Computed values

| Compound | Space group | Method | Density of states within about 0.4 eV of the Fermi level [states/eV per atom] |
|---|---|---|---|
| TaSi2 | I4/mmm | SCAN+rVV10 | 0.267 |